First-principles data

According to r2SCAN+rVV10, a surface Hf atom (bonded to 5 O; 1.6 Å below the adsorbate-free surface's top heavy atom) beside the adsorbed product of the step O-H* + (O)2Hf(NEtMe)2* → (O)3Hf(NEtMe)* + HNEtMe (earlier: Hf(NEtMe)4 binds at O-H and loses NEtMe as HNEtMe, then the grafted group loses NEtMe as HNEtMe to another O-H) on hydroxylated monoclinic HfO$_{2}$ ($\bar{1}$11) facet with 2.3 terminal OH and 2.3 μ-OH groups per nm² (coverage 0.76 per nm²) (remark: the product may have lower forms) has a shortest Hf-O bond distance of 1.93 Å and a maximum Hf–O bond length of 2.24 Å.